DFT results

Crystal; Symmetry; Case; Method; Atomic volume [Å^3/atom]
Co3GeTe4; #121; without spin polarization; GGA-PBEsol; 23.4
Cs2NaLi2Br5; P1; -1.5% uniaxial strain along [100]; GGA-PBEsol; 32.4